Simulation summary

Compound	System	Method	Remark	Result
decomposition of HCHO* to HCO* + H* on the (0001) surface of ruthenium precovered with ethylbenzene at 1.3 molecules per square nanometer	1.59 nm² cell, PhEt: ethylbenzene	RPBE//rev-vdW-DF2	not checked against measurements; an adsorbed state may be short-lived	reaction energy relative to isolated adsorbed species, without coadsorbate interactions -0.52 eV
Si–N bond-breaking reaction of Si(NHSiH<sub>3</sub>)<sub>2</sub>(NH<sub>2</sub>)-NHSiH<sub>3</sub> (a cluster representing silicon nitride) with HF and H<sub>3</sub>PO<sub>4</sub> in water	3 additional explicit water molecules, 1 M preassociated etchant, associative pathway	ωB97M-V/C-PCM//B3LYP-D4	this method missed its lab check; the change with temperature is unreliable; ωB97M-V's Si-N barriers are far below those from measured etch rates	log10 of the per-bond transition state theory rate in s⁻¹ at 80 °C with 1 M preformed etchant complex 4.8; log10 of the per-bond transition state theory rate in s⁻¹ at 160 °C with 1 M preformed etchant complex 4.2